First-principles data

crystal	space group	system	functional	remark	formation energy relative to that of off-center P on Nb's site [eV]
NbSi2	P6222	P on Si's site near Si on Nb's site	DFT (PBEsol)	not checked against measurements	-0.12